First-principles data

1. α-cristobalite SiO2(101) with 4.9 single silanols per nm², band of the bend of OH bonded to Si (mixed with the Si-O stretch of OH bonded to Si; motion of the slab's own bonds; 5 modes per cell) at the reacting site after the step Zr-O-H* + HfCl4 → Zr-O-HfCl3* + HCl (earlier: ZrCl4 binds at O-H and loses Cl as HCl, then H2O replaces the grafted group's Cl with OH, releasing HCl (three times)), 1.6 nm² cell: GGA-PBEsol (remark: not checked against measurements; the product may have lower forms; rough, from few k-points) in-plane infrared intensity Ix + Iy per cell 690 km/mol